First-principles data

We ran a mean-field microkinetic model on rev-vdW-DF2 (worse than guessing on published processes) on thermal atomic layer deposition of ruthenium on Ru(0001) from the Ru(C6H6)(tmm) precursor and O2 co-reactant (doses: 10 Pa for 2 s then 100 Pa for 10 s, with 5 s purges, tmm: trimethylenemethane) (remark: this model missed its lab check; the model has no sink for the precursor's carbon, so any that stays limits growth; no growth of Ru, with solid RuO2 favoured; that may be false, as this functional puts deposition too far uphill; not yet steady) and found that its net Ru GPC at 200 °C is 0.014 atoms/nm².